Compound & System & Theory & Remark & Result \\
\hline
bare Ru(0001) surface & reaction C4H9S* + H2 → BuSH + H* at a full inhibitor layer of butanethiol (bound by BuSH → C4H9S* + ½ H2; 5.7 per nm²), A = 1.57 nm² per cell & optB88-vdW//r2SCAN+rVV10 & r2SCAN+rVV10 missed its lab check on layers' densities and losses; a higher saddle may lie on the way; a lower path may exist; the saddle may be that of another motion & transition-state energy (relative to the separated reactants) 0.76 eV; largest barrier from a minimum on the path itself 1.25 eV \\
bare Mo(110) & reaction MoCl5 → MoCl5* (between the inhibitors) at a full inhibitor layer of butylamine (bound by BuNH2 → C4H10N* + ½ H2; 5.9 per nm²), less one molecule per cell,, 1.54 nm² cell & rev-vdW-DF2//r2SCAN+rVV10 & not checked against measurements; the top may be a constrained point on the way into the layer & transition-state energy (relative to the separated reactants) -0.81 eV \\
bare Cu(111) & reaction Hf(OiPr)4 → Hf(OiPr)3* + OiPr* (Hf(OiPr)4 = tetraisopropoxohafnium) at a full inhibitor layer of aniline (bound by aniline → C6H6N* + ½ H2; 5.4 per nm²), less one molecule per cell,, 1.48 nm² cell & optB88-vdW//r2SCAN+rVV10 & not checked against measurements; from a constrained structure, not a true saddle & transition-state energy (relative to the separated reactants) 2.22 eV; activation barrier (from the adsorbed state) 3.42 eV; shift of the transition-state energy by the inhibitor (inhibited less uninhibited surface, each at its best site) 3.33 eV \\
Si$_3$N$_4$ in the amorphous state & reaction Si-N + H2S → Si-SH + H-N of one molecule with one Si-N bond, lowest value found among bonds of this type & PBE0-D3(BJ) on r2SCAN+rVV10 geometries & barely checked against measurements; a learned potential made the glass; probably about 0.2 eV too low, to judge by coupled cluster on molecules; the molecule may have easier ways to react & transition-state energy (relative to the free gas and the empty glass) 2.84 eV \\